Calculated properties

Compound  System  Method  Remark  N↑ − N↓ in the atom's Voronoi cell [electrons]
silicon (Si)  complex of a substitutional Sn dopant and a Si self-interstitial, charge +1, spin 1/2, about Cs symmetry, nucleus: Si with 3 Si at 2.33 to 2.34 Å and 1 Sn at 2.53 Å, 4.7 Å from the atom with the most spin  DD-PBE0 on HSE06 geometries  this charge is never the stable one  0.017